Simulation summary

## α-cristobalite SiO2(101) with 4.9 single silanols per nm², band of the rock of CH3 bonded to C (mixed with the skeletal bend at O bonded to two Al and C; skeletal bend at Al bonded to C and three O; the 5th highest in wavenumber of 5 such; 3 modes per cell) at the reacting site after the step O-SiMe3* + [AlMe2(OiPr)]2 → O-Al2Me3(OiPr)2* + SiMe4 (earlier: SiMe3(NMe2) binds at O-H and loses NMe2 as HNMe2), 1.6 nm² cell
DFT (PBEsol) results
remark: such values missed their lab check in r2SCAN+rVV10; the product may have lower forms; less sure, as it couples to atoms that were held
harmonic wavenumber (intensity-weighted mean): 407 cm-1

## HfO₂(1̄11) (monoclinic, hydroxylated, terminal OH 2.3/nm², bridging OH 2.3/nm²), band of the bend of OH bonded to Al and Hf (mixed with the Al-C stretch of CH3 bonded to Al and Hf; the lower in wavenumber of 2 such; one mode per cell) at the reacting site after the step O-H* + AlMe3 → O-AlMe2* + CH4, 1.3 nm² cell
r2SCAN+rVV10 results
remark: such values missed their lab check in r2SCAN+rVV10; the product may have lower forms
harmonic wavenumber: 554 cm-1

## wurtzite AlN (space group P63mc), B on Al's site next to Zr on Al's site, charge -1, Cs symmetry, local vibrational mode: the highest of 2, mainly a stretch of N-B
HSE06 at r2SCAN's lattice results
harmonic wavenumber: 1148 cm-1

## zinc-blende ZnS(110), with one H2S for each top Zn, a third of them split into SH and H, band of the S-H stretch of weakly hydrogen-bonded SH2 bonded to Zn (the lower in wavenumber of 2 such; one mode per cell) at the reacting site before the step S-H* + HfCl4 → S-HfCl3* + HCl, 1.2 nm² cell
rev-vdW-DF2 results
harmonic wavenumber: 2230 cm-1

## magnesium monoxide, gallium–boron complex (GaMg–BMg), charge 0, Cs symmetry, local vibrational mode: the 2nd highest of 3
r2SCAN meta-GGA results
remark: its lab check passed, but had no case like this
harmonic wavenumber: 1078 cm-1
harmonic wavenumber (¹⁰B in place of ¹¹B at the defect's B): 1107 cm-1

## indium monophosphide, hydrogen–boron complex (Hᵢ–B_In), charge +1, C3v symmetry, local vibrational mode: the 4th highest of 10
r2SCAN meta-GGA results
harmonic wavenumber: 401 cm-1
harmonic wavenumber (¹⁰B in place of ¹¹B at the defect's B): 417 cm-1

## Si(110) surface with all other sites capped by H, band of the umbrella of GeH3 bonded to Ge (one mode per cell) at the reacting site after the step Ge2H6(g) → Ge2H5* + H* (at two bonded surface atoms (bare Si and bare Si)), 1.3 nm² cell
DFT (PBEsol) results
remark: the product may have lower forms
harmonic wavenumber: 746 cm-1

## wurtzite GaN (space group P63mc), P on N's site next to a vacancy of N, charge 0, Cs symmetry, local vibrational mode: the 2nd highest of 3, mainly a stretch of Ga-P, in a phonon gap
PBEsol at r2SCAN's lattice results
remark: its lab check passed, but had no case like this
harmonic wavenumber: 437 cm-1